{"compound": "α-gallium nitride", "system": "Sn–Fe complex (Sn_Ga–Fe_Ga), charge 0, spin 2, about Cs symmetry, nucleus: Ga with 4 N at 1.92 to 1.96 Å, 3.08 Å from the atom with the most spin, mean of 2 alike", "method": "HSE", "remark": "the isotropic part lacks core polarization", "smallest-magnitude principal value of the ⁶⁹Ga hyperfine tensor [MHz]": 6.13, "gallium-69 hyperfine parameter along the principal axis of second-strongest coupling [MHz]": 6.95, "gallium-69 hyperfine parameter along the principal axis of strongest coupling [MHz]": 8.62}
{"compound": "beta-gallium oxide", "system": "Mo-for-Ga substitution (Mo_Ga), charge +1, spin 1, on the Ga site with 6 O at a mean 2.00 Å, about C1 symmetry, nucleus: Ga with 6 O at 1.92 to 2.13 Å, 3.16 Å from the atom with the most spin", "method": "HSE", "remark": "the isotropic part lacks core polarization", "smallest-magnitude principal value of the ⁶⁹Ga hyperfine tensor [MHz]": 46.1, "gallium-69 hyperfine parameter along the principal axis of second-strongest coupling [MHz]": 46.1, "gallium-69 hyperfine parameter along the principal axis of strongest coupling [MHz]": 49.8}